Simulation summary

Compound & Space group & Case & Method & Vacuum work function [eV] \\
\hline
Ge16In4Li12MgZn12 (100) & I-43m & - & DFT (PBEsol) & 3.78 \\
intermetallic ScMn2Co4Ga (111) & P4/mmm & - & r2SCAN meta-GGA & 4.04 \\
lanthanum nickel silicide La3Ni3Si7 & Amm2 & (010)-oriented surface, ISPIN = 1 & r2SCAN meta-GGA & 3.74 \\
sodium silver selenide NaAgSe2 & C2/m & (31-3)-oriented surface & r2SCAN+rVV10 & 4.45 \\
WRe2C2 & P63/mmc & (10-10) surface & r2SCAN meta-GGA & 5.11 \\
intermetallic ReRuOs (010) & Ama2 & - & r2SCAN meta-GGA & 4.78 \\
gadolinium rhenium manganese boride Gd2ReMnB4 & P2_1/m & (101)-oriented surface & r2SCAN meta-GGA & 2.76 \\
intermetallic Zr2NbAl (001) & Cmcm & - & r2SCAN meta-GGA & 4.13 \\